First-principles data

Formula, Case, Theory, Remark, "Core-level Mg 2p3/2 binding energy (from the vacuum level of the adsorbate-free surface, calibrated to one measured line) [eV]"
bare MgO(100), "surface Mg atom (bonded to 5 O; 2.2 Å below the adsorbate-free surface's top heavy atom) beside intact adsorbed TiCl4, coverage 0.71 per nm²", PBEsol ΔSCF on r2SCAN+rVV10 geometries, "its lab check passed, but had no case like this; its calibration, in a metal, may not carry over; a bond of the surface opens", 53.46